[optB88-vdW//r²SCAN+rVV10] amorphous HfO2 with 6.7 OH per nm², reaction [C3H7O]* + Hf(NMe2)4 → NMe2* + [C3H7O]Hf(NMe2)3 (Hf(NMe2)4 = tetrakis(dimethylamido)hafnium) at a full inhibitor layer of isopropanol (bound by iPrOH + OH* → C3H7O* + H2O; 5.0 per nm²), less one molecule per cell,, 1.19 nm² cell (remark: not checked against measurements; one patch of a glass that a learned potential made): final-state energy with products adsorbed, relative to reactants at infinite separation = -0.37 eV, E(separated products) − E(separated reactants) = 0.53 eV